Calculated properties

According to ωB97X-D3(BJ), the gas-phase adduct of InF$_3$ with SiHCl$_3$ preceding the silylation step that forms In(SiCl$_3$)F$_2$ and HF (spin multiplicity 1) has a In-F distance (bond that the reaction breaks) of 1.95 Å, a In-F Mayer bond order (bond that the reaction breaks) of 0.76, a H-Si distance (bond that the reaction breaks) of 1.46 Å, a H-Si Mayer bond order (bond that the reaction breaks) of 0.95, a In-Si distance (bond that the reaction forms) of 3.56 Å and a In-Si Mayer bond order (bond that the reaction forms) of 0.00.